HSE06@PBE run on LiC [Immm], +2.4% biaxial strain parallel to (001), zero out-of-plane strain finished: calculated band-gap energy = 4.7 eV